* (101)-oriented alpha-cristobalite SiO2 with 4.9 Q3 Si-OH surface sites per nm², band of the C-C stretch of CH bonded to two C and Hf (the lower in wavenumber of 2 such; 2 modes per cell) at the reacting site after the step O-Hf(C5H5)2Cl* + H2O → O-Hf(C5H5)2(OH)* + HCl (earlier: HfCp2Cl2 binds at O-H and loses Cl as HCl), simulation cell of 1.6 nm²: rev-vdW-DF2 (remark: such values missed their lab check in r2SCAN+rVV10; the product may have lower forms) intensity-weighted mean harmonic frequency 1128 cm-1
* 4H-SiC, S(C)-V(Si) pair, 4H polytype, charge 0, spin 1, on the hexagonal site of C and the hexagonal site of Si, about Cs symmetry, nucleus: Si with 4 C at 1.83 to 1.90 Å, 1.83 Å from the atom with the most spin, mean of 2 alike: DFT-HSE06 (remark: the isotropic part lacks core polarization) Fermi-contact hyperfine coupling a for silicon-29 13.3 MHz, b(²⁹Si) (A∥ = a + 2b) -0.13 MHz
* MoO2Br2* → MoOBr2* + O* over Si-terminated Mo3Si(110) in the presence of 3.7 N(CH3)2 per nm², A = 1.35 nm²: harmonic transition-state theory on RPBE//rev-vdW-DF2 (remark: the layer rearranges into a higher form than its reference, and a lower one may exist; the search may have missed a lower arrangement of the layer; may be too fast, as any rise to the separated fragments isn't counted; the reactant is unbound in this method, so this means little) log10 of the rate constant of the forward reaction in s⁻¹ at 200 °C 8.1, log10 of the rate constant of the forward reaction in s⁻¹ at 300 °C 9.0, log10 of the rate constant of the forward reaction in s⁻¹ at 400 °C 9.6
* interfacial diffusion of Mg at the Cu(111)/α-Al2O3(0001) coincidence interface with Al termination, commensurate 13:4 interface supercell, rotated 13.9°, Al2O3 strained -4.2%/-4.2%: DFT-r2SCAN (remark: this method missed its lab check; an idealized interface; metastable, as the host can rebuild around the defect; the cell's two interfaces act on each other across the thin layer) relative energy of the substitutional Mg–vacancy pair on Cu sites, referenced to the most stable Mg state there 0.12 eV, Mg interstitial(cy) energy relative to the Mg ground-state configuration there 0.69 eV
* NiSi2 (Fm-3m), Ta(Si), Δμi ≤ 0 and vacancy E_f ≥ 0 as the only bounds on the rich limits, no limits from other compounds: RPBE on r²SCAN geometries (remark: not checked against measurements) heat of solution of bulk tantalum at the Ni-rich limit 0.25 eV, heat of solution of bulk tantalum at the Si-rich limit 0.72 eV
* lattice diffusion of O in Mo: DFT-r2SCAN (remark: this method missed its lab check; the path in the bulk is nearly flat, and its top is unsure) Q = E_f + Em (E_f = 0 if no defect must form) 0.02 eV
* In-Zn-O in the amorphous phase (In:Zn at. ratio 1:5), Zn atom (neighbours O at 1.97, 1.98 and 1.99 Å; H at 1.66 Å; nearest metal Zn at 2.80 Å; 1.66 Å from the defect) at interstitial H (charge -1; as H on metal; nearest metals Zn at 1.7 Å, Zn at 1.7 Å, Zn at 2.9 Å, Zn at 3.1 Å and Zn at 3.2 Å): DFT-r2SCAN (remark: not checked against measurements; a learned potential made the glass; usually not the lowest form at this charge; without the cell's charged background, about 0.2 eV higher per unit of positive charge; with the core hole its sign may differ) initial-state Zn 1s core-level shift (CLS) from the mean Zn binding energy in the defect-free film 0.28 eV, ΔEB(Zn 1s, initial state) with respect to the same site in the defect-free cell 0.14 eV
* GaN, Ca(Ga)-F(N) pair, charge 0, spin 1/2, about C1 symmetry, nucleus: F with 2 Ga at 1.96 to 1.98 Å and 1 Ca at 2.18 Å, part of the defect, 2.65 Å from the atom with the most spin: PBEsol on HSE06 geometries (remark: this charge is never the stable one; in a test radical the isotropic part was over 25% off the all-electron value) a_iso(¹⁹F) 793 MHz, axial component b of the fluorine-19 hyperfine interaction (A∥ = a_iso + 2b) 72.7 MHz
* hydroxylated monoclinic HfO2(-111), with 2.3 terminal OH and 2.3 bridging OH per nm², reaction O-H* + SnI4 → O-SnI3* + HI (first ligand exchange), 1.31 nm² cell: rev-vdW-DF2//r²SCAN+rVV10 (remark: not checked against measurements) energy of adsorption of the unreacted species (exothermic taken as negative) -1.16 eV, reaction energy from separated reactants to separated products -0.09 eV, ΔE_rxn from separated reactants to products still adsorbed on the surface -0.66 eV, energy change on desorption of the product molecule (adsorbed → gas) 0.58 eV
* amorphous mixed oxide of indium, gallium and zinc in the atomic proportions 2:3:1, 24 In atoms, melt-quench model no. 4, without defects: DFT-r2SCAN (remark: not checked against measurements; a learned potential made the glass) initial-state contribution to the indium 1s binding-energy shift, averaged over the 17 atoms bonded to 5 O and referenced to the average of all indium atoms 0.02 eV, initial-state contribution to the indium 1s binding-energy shift, averaged over the 6 atoms bonded to 6 O and referenced to the average of all indium atoms -0.06 eV
* a free-standing (010) film of 6 cation layers cut from polar orthorhombic (Pca21) ZrO2, polar axis c, with 2 × (O replaced by NH) on each face per 27 Å² cell: r²SCAN on r²SCAN+rVV10 geometries (remark: not checked against measurements; the bare film is only metastable) total-energy change per substitution of NH for O on the bare film, with uptake of NH3 and release of H2O (negative when energetically favoured) 0.950 eV
* Ga-Zn-O in the amorphous phase (Ga:Zn at. ratio 5:1), Ga atom (with a share of the trapped electrons; neighbours O at 1.90, 1.93 and 1.95 Å; nearest metal Ga at 2.41 Å; 3.92 Å from the defect) at interstitial H (charge -1; as a hydroxyl; nearest metals Zn at 2.5 Å, Ga at 2.5 Å, Ga at 2.6 Å, Ga at 2.6 Å and Ga at 2.8 Å): LAK on r²SCAN geometries (remark: such values missed their lab check; a learned potential made the glass; metals trap two of the electrons) gallium-71 quadrupolar coupling C_Q -30.2 MHz, asymmetry parameter η of the electric field gradient tensor 0.26
* amorphous Ga-Zn oxide (Ga:Zn = 1:1), O atom (bonded to 1 Ga and 3 Zn; 2.88 Å from the defect) at interstitial H (charge -1; as a hydroxyl; nearest metals Zn at 2.2 Å, Zn at 2.3 Å, Ga at 2.4 Å, Ga at 2.5 Å and Zn at 2.6 Å): LAK on r²SCAN geometries (remark: such values missed their lab check; a learned potential made the glass; metals trap two of the electrons; includes a lasting rearrangement of the glass) C_Q(¹⁷O) -2.60 MHz
* Si, S(Si)-Zn(Si) pair, charge +1, spin 1/2, about Cs symmetry, nucleus: Zn with 3 Si at 2.34 to 2.41 Å and 1 S at 2.59 Å, part of the defect, 2.41 Å from the atom with the most spin: DD-PBE0 on HSE06 geometries (remark: probably depends on the cell's size; the isotropic part lacks core polarization) ⁶⁷Zn isotropic hyperfine interaction A_iso -14.5 MHz, ⁶⁷Zn anisotropic hyperfine constant b (A∥ = a + 2b) 8.24 MHz
* gaseous CuH(vtms), name: hydrido(vinyltrimethylsilane)copper: G0W0@ωB97X-D3(BJ)//ωB97X-D3(BJ) (remark: not checked against measurements) negative of the energy of occupied level 1 relative to vacuum, counted from the highest, degenerate levels grouped 8.3 eV, negative of the energy of occupied level 2 relative to vacuum, counted from the highest, degenerate levels grouped 9.5 eV, negative of the energy of occupied level 3 relative to vacuum, counted from the highest, degenerate levels grouped 9.5 eV, negative of the energy of occupied level 4 relative to vacuum, counted from the highest, degenerate levels grouped 9.6 eV, negative of the energy of occupied level 5 relative to vacuum, counted from the highest, degenerate levels grouped 9.8 eV, negative of the energy of occupied level 6 relative to vacuum, counted from the highest, degenerate levels grouped 11.2 eV
* YAG (Y3Al5O12) (Ia-3d), interstitial Pd: DFT-HSE06 minimum Pd–O interatomic distance in charge state +4 1.95 Å, minimum Pd–O interatomic distance in charge state +3 1.89 Å, minimum Pd–O interatomic distance in charge state +2 1.90 Å, minimum Pd–O interatomic distance in charge state +1 1.95 Å, minimum Pd–O interatomic distance in charge state 0 1.97 Å